{"formula": "As2S2Se", "sg": "R3m", "case": "on the lattice of Sb2S2Se", "xc": "vdW-DF", "reciprocal of the direction-averaged inverse hole effective mass [m0]": 1.595}
{"formula": "CsAg2CdF5", "sg": "Immm", "xc": "HLE17", "remark": "doubtful", "reciprocal of the direction-averaged inverse hole effective mass [m0]": 3.157}
{"formula": "CAl4Cl6O", "sg": "R3m", "case": "pressure: 1 GPa", "xc": "r²SCAN+D3(BJ)", "remark": "doubtful", "reciprocal of the direction-averaged inverse hole effective mass [m0]": 1.543}
{"formula": "SnZnSe2", "sg": "P63mc", "xc": "vdW-DF-cx", "reciprocal of the direction-averaged inverse hole effective mass [m0]": 0.381}